[PBEsol+SOC] Zr₂MnAg (P4/mmm, tetragonal), pressurized to 7.5 GPa: electronic density of states near the Fermi level (within about 0.2 eV) = 0.889 states/eV per atom
[TM] Ta₂MoS₄Se₂ (P-6m2, hexagonal): electronic density of states near the Fermi level (within about 0.2 eV) = 0.591 states/eV per atom
[DFT (PBEsol)] HfVO4 (I-4m2): electronic density of states near the Fermi level (within about 0.2 eV) = 0.551 states/eV per atom, near-E_F spin polarization = 94.72 %, largest on-site spin moment = 0.809 μB
[DFT (PBEsol)] HfSn2 (Cmcm), +3% shear strain between [001] and [010]: electronic density of states near the Fermi level (within about 0.2 eV) = 0.369 states/eV per atom, strain energy per atom = 2.966 meV atom⁻¹, σ_shear = 1.402 GPa
[DFT-LDA] Ta₂W₃Ru₄ (P-3m1, trigonal): electronic density of states near the Fermi level (within about 0.2 eV) = 1.137 states/eV per atom
[DFT-LDA] MgCo2Sn (P4/mmm): electronic density of states near the Fermi level (within about 0.2 eV) = 0.523 states/eV per atom, mean Fermi velocity ⟨v_F⟩ = 2.369 10⁵ m/s, Voigt–Reuss–Hill shear modulus = 80.43 GPa, Young's modulus (Voigt–Reuss–Hill average) = 205.3 GPa, c11 = 270.7 GPa, c12 = 65.65 GPa
[MS-PBEl] Ir₇Al₃ (C2/m, monoclinic): electronic density of states near the Fermi level (within about 0.2 eV) = 0.514 states/eV per atom
[DFT (PBEsol)] CrMoRu₆ (P-6m2, hexagonal), uniaxially strained by +3% along [11-20], zero transverse strain: electronic density of states near the Fermi level (within about 0.2 eV) = 1.103 states/eV per atom, strain energy per atom = 19.32 meV atom⁻¹, uniaxial stress σ (positive in tension) = 14.51 GPa
[DFT (PBEsol)] TiNi₃ (Pmmn, orthorhombic) (remark: doubtful: the average over energy may be far from the value at the Fermi level itself, and can even change the other way): electronic density of states near the Fermi level (within about 0.2 eV) = 0.495 states/eV per atom
[mBEEF] LaCdIn₂Al₄ (P4/mmm, tetragonal), +1.5% strain applied along the [110] axis: electronic density of states near the Fermi level (within about 0.2 eV) = 0.337 states/eV per atom, strain energy per atom = 0.669 meV atom⁻¹, uniaxial stress σ (positive in tension) = 0.658 GPa
[r2SCAN meta-GGA] VTi₂Si₂C₅ (P3m1, trigonal), under biaxial strain of +3% in the (11-20) plane, other dimensions fixed: electronic density of states near the Fermi level (within about 0.2 eV) = 0.372 states/eV per atom, near-E_F spin polarization = 60.87 %, largest on-site spin moment = 0.592 μB
[HISS] VMnAl₂ (P4/mmm, tetragonal), (001) in-plane biaxial strain of -1.5%: electronic density of states near the Fermi level (within about 0.2 eV) = 0.292 states/eV per atom, near-E_F spin polarization = -71.05 %, largest on-site spin moment = 3.495 μB
[optB88-vdW] AlGa₄NSb₄ (R3m, rhombohedral): electronic density of states near the Fermi level (within about 0.2 eV) = 0.125 states/eV per atom
[WC] LaPtGaN (P4/nmm, tetragonal): electronic density of states near the Fermi level (within about 0.2 eV) = 0.329 states/eV per atom
[DFT (PBEsol)] Ta₂B (ditantalum boride) (I4/mcm, tetragonal), +1.5% strain applied along the [100] axis: electronic density of states near the Fermi level (within about 0.2 eV) = 0.477 states/eV per atom, strain energy per atom = 4.294 meV atom⁻¹, uniaxial stress σ (positive in tension) = 6.643 GPa
[DFT (PBEsol)] SnGeCSi₅ (P222, orthorhombic), uniaxially strained by +3% along [001], zero transverse strain: electronic density of states near the Fermi level (within about 0.2 eV) = 0.203 states/eV per atom, strain energy per atom = 7.654 meV atom⁻¹, uniaxial stress σ (positive in tension) = 4.208 GPa
[r2SCAN-L] NaCl-type lanthanum monoantimonide: electronic density of states near the Fermi level (within about 0.2 eV) = 0.078 states/eV per atom
[DFT (PBEsol)] W₂CoPd₄Cu (P4/mmm, tetragonal): electronic density of states near the Fermi level (within about 0.2 eV) = 1.362 states/eV per atom, near-E_F spin polarization = 14.30 %, largest on-site spin moment = 0.903 μB
[r2SCAN+D3(BJ)-ATM] Ba₂Li₆In (P-3m1, trigonal), +3% strain applied along the [0001] axis (remark: doubtful: the k-mesh, or the interpolation on it, may be too coarse): electronic density of states near the Fermi level (within about 0.2 eV) = 0.497 states/eV per atom
[DFT-LDA] Hf2CAs (P63/mmc), +2% biaxial strain in the (0001) plane: electronic density of states near the Fermi level (within about 0.2 eV) = 0.460 states/eV per atom
[DFT (PBEsol)] BaWAs3 (C2/m): electronic density of states near the Fermi level (within about 0.2 eV) = 0.425 states/eV per atom
[HSE06 hybrid DFT] Mo₃Co₃Pt₂ (Pmm2, orthorhombic): electronic density of states near the Fermi level (within about 0.2 eV) = 0.499 states/eV per atom, near-E_F spin polarization = 1.49 %, largest on-site spin moment = 2.317 μB
[DFT-LDA] IrMo₄Al₅ (P4/mmm, tetragonal): electronic density of states near the Fermi level (within about 0.2 eV) = 0.645 states/eV per atom
[WC] TaCu₅ (P-62m, hexagonal), +3% strain applied along the [0001] axis: electronic density of states near the Fermi level (within about 0.2 eV) = 0.381 states/eV per atom